First-principles data

Crystal  Functional  Remark  Result
Pm-3m YAg(110) on F-43m BN(110)  r2SCAN+rVV10 with HSE06 band edges  this method failed a lab check: a barrier's change between two metals on one substrate  n-type barrier height 2.82 eV; p-type barrier height 2.97 eV
YCu$_5$/GaAs(100) Schottky junction  r2SCAN with HSE06 band edges  this method failed its lab check  n-type barrier height 0.44 eV; p-type barrier height 0.78 eV
RhSn/InP(100) Schottky junction  r2SCAN with HSE06 band edges  this method failed its lab check  n-type barrier height 0.33 eV; p-type barrier height 1.01 eV
Si$_{0.6}$Hf$_{0.4}$O$_{1.71}$N$_{0.19}$/4H-SiC interface  r2SCAN with hybrid band edges  a learned potential made the glass; this method failed a lab check: barrier for electrons  conduction band offset (Si$_{0.6}$Hf$_{0.4}$O$_{1.71}$N$_{0.19}$ relative to 4H-SiC) 1.61 eV